First-principles data

Crystal  Symmetry  Method  Volume-specific absorption cross-section σ<sub>abs</sub>/V of a small sphere in H₂O (400–700 nm) [μm²/μm³]  Volume-specific absorption cross-section σ<sub>abs</sub>/V of a small sphere in H₂O (700–1350 nm) [μm²/μm³]
Mg5Ga2Bi  I4/mcm  DFT (r2SCAN)  11  4.5
ordered SrPt<sub>2</sub>Sn<sub>1.5</sub>Si<sub>0.5</sub>  P-4m2  DFT (r2SCAN)  31  5.1